DFT results

1. PdGa$_2$ (#225): hybrid DFT (HSE06) density of states within about 0.2 eV of the Fermi level 0.316 states/eV per atom, mean Fermi velocity 13.02 10⁵ m/s, shear modulus (Hill average) 19.05 GPa, Young's modulus (Hill average) 53.90 GPa, elastic constant C11 123.2 GPa, elastic constant C12 95.97 GPa
2. Na2Al2OSe3 (C2): HISS electron effective mass 0.28 electron masses
3. TaW (#67): r²SCAN+SOC volume 16.8 Å³ per atom
4. Mg$_3$P$_2$ (trimagnesium diphosphide) (#164): DFT (PBEsol) formation energy -0.65 eV per atom; vs experiment: Mg3P2 (Ia-3): formation enthalpy = -464.6 kJ/mol (298 K, relative to white phosphorus)
5. HfRhSi$_2$ (#31): DFT (PBEsol) elastic Debye temperature 338.5 K
6. K$_2$AlH$_5$ (#123): GW (G₀W₀@r²SCAN) calculated smallest direct gap 5.242 eV
7. La$_2$BiO$_2$ (#139), biaxially strained by +1.6% in the (001) plane, cell otherwise fixed: WC density of states within about 0.2 eV of the Fermi level 0.169 states/eV per atom
8. In$_4$AlN$_5$ (#119): PET-OMAD-S (machine-learned potential) elastic constant C44 79.84 GPa, Poisson's ratio (Hill average) 0.321, Vickers hardness (empirical estimate) 8.771 GPa, longitudinal speed of sound in a polycrystal 5.852 km/s, transverse speed of sound in a polycrystal 3.007 km/s, elastic Debye temperature 412.3 K